First-principles data

According to r²SCAN, Sr2SnPbH12 in R-3 has a mass per unit volume of 4.566 g/cm³, a mean nearest-neighbour distance of 1.980 Å, an a-axis lattice constant of 6.943 Å, a c-axis lattice parameter of 13.41 Å, a mean separation ⟨d⟩ between lead and its 6 closest neighbors of 1.938 Å and a mean separation ⟨d⟩ between tin and its 6 closest neighbors of 1.859 Å.
At the SG4 level, P substituting for As (5-fold site) in La2Pd4GeAs3 in C222 (1 in 9) (remark: doubtful: it includes the strain energy of another functional's geometry) shows a substitution energy of -0.27 eV.
At the HSE06 level, FeSi4P4 in P1 shows an a-axis lattice constant of 4.854 Å, a lattice constant b of 5.525 Å, a c-axis lattice parameter of 6.042 Å, a mass per unit volume of 3.422 g/cm³, a mean nearest-neighbour distance of 2.245 Å and a mean separation ⟨d⟩ between phosphorus and its 4 closest neighbors of 2.281 Å.
At the r²SCAN level, PdCuAg5Au in Fmm2 shows a mean atomic volume of 16.3 Å³ per atom.
According to PET-MAD-S 1.6 (machine-learned potential), a tin-on-magnesium substitution (SnMg) in chalcopyrite magnesium silicon phosphide (1 out of 10) has a substitution energy of 2.54 eV.
According to r2SCAN+rVV10, a neutral titanium antisite on the tellurium site (TiTe) (next to 2 Ni and 2 Ti) in TiNi2Te3 in P21/m (calculated in a cell of 24 atoms) has a density of electronic states g(E) within roughly 0.4 eV on either side of the Fermi level of 0.764 states/eV per atom.
At the PET-OMat-S (machine-learned potential) level, a silicon-on-germanium substitution (SiGe) in TiRuGe in Pnma (1 out of 8) shows a substitution energy of -0.73 eV.
According to MS1, a cadmium-on-silver substitution (CdAg) in Pd5AgSi in P4/mmm (1 out of 4) has a density of electronic states g(E) within roughly 0.4 eV on either side of the Fermi level of 0.570 states/eV per atom.
At the GGA-PBEsol level, a selenium-on-oxygen substitution (SeO) in HfZr3O in R-3m (1 out of 7) shows a substitution energy of 4.71 eV.
According to rigid-ion Morse (force field), the (001) face of ScCrO3 (scandium chromite) in Pnma (5.0 Å slab) (remark: not the ground state) has a surface energy of 2.40 J/m².
At the GGA-PBEsol level, FeCoSi in Pnma shows a heat of formation of -0.46 eV per atom.
At the GGA-PBEsol level, the (11-20) face of PbHfO3 (lead hafnate) in R-3 (5.6 Å slab) shows an ionization potential of 5.53 eV.
According to HSE06, Ca2Mg3Au2Ga in Cm (remark: doubtful: it includes the strain energy of another functional's geometry) has a heat of formation of -0.52 eV per atom.
At the MVS level, a (110) film of ZrNi2Ga (about 8 Å thick, with Ge for the outermost Ga) shows a density of electronic states g(E) within roughly 0.2 eV on either side of the Fermi level of 0.675 states/eV per atom.
At the GGA-PBEsol level, Hf2MoO6 in C2/m (remark: doubtful: the result may have an error that comes from the set-up or the analysis) shows a largest single-site spin moment (m_max) of 1.199 Bohr magnetons.
At the HSE06 level, Hf4Zr3Ti (010) in Pmn21 (12.6 Å slab) (remark: doubtful: it includes the strain energy of another functional's geometry) shows a surface energy of 1.94 J/m².
According to GGA-PBEsol, Al5P4Sb (010) in Cm (5.9 Å slab) has an ionization potential of 5.44 eV.
According to r²SCAN, TiIr8 in I4/mmm has a heat of formation of -0.30 eV per atom.
At the GGA-PBEsol level, a tin-on-aluminum substitution (SnAl) (next to 7 Ag and 5 Al) in Ag5Al7 in Cmmm (7.14% Sn doping) shows a density of electronic states g(E) within roughly 0.4 eV on either side of the Fermi level of 0.324 states/eV per atom.
At the GGA-PBEsol level, TiV2WN2 (100) in Imm2 (7.9 Å slab) shows a work function of 3.82 eV.
At the SOGGA level, Hg6Zn5CdSe4Te8 in Fmm2 (remark: doubtful: it includes the strain energy of another functional's geometry) shows a mixing energy relative to Hg3Zn3Se2Te4 and Hg3Cd3Se2Te4 in the Pmm2 structure of 2.286 meV atom⁻¹.
At the GGA-PBEsol level, Rh3Cu4 (110) in I4/mmm (3.8 Å slab) shows a work function of 5.09 eV.
According to r²SCAN, a neutral vacancy on the arsenic sublattice (VAs) (site 2 of 4) in Ta3MoAs4P4 in Cm (calculated in a cell of 36 atoms) has an average outward displacement of the defect's nearest neighbors of -0.039 Å and a maximum host-atom displacement of 0.249 Å.
At the TASK level, Co3CdN in Pm-3m shows a density of electronic states g(E) within roughly 0.4 eV on either side of the Fermi level of 0.779 states/eV per atom, a spin polarization near the Fermi level of -75.51 % and a largest single-site spin moment (m_max) of 1.382 Bohr magnetons.